{"formula": "YZr3Co6Al2", "sg": "R3m", "xc": "PET-OMat-S (machine-learned potential)", "bulk modulus [GPa]": 147}
{"formula": "silver selenogallate", "sg": "P-4m2", "case": "+2.4% uniaxial strain along [110], other dimensions held", "xc": "MS0", "remark": "doubtful: the gap is so narrow that the bands may be crossed or inverted", "calculated VBM–CBM gap [eV]": 0.09, "observed": "unstrained AgGaSe2 (chalcopyrite, I-42d): band gap 1.8 eV (298 K, direct)"}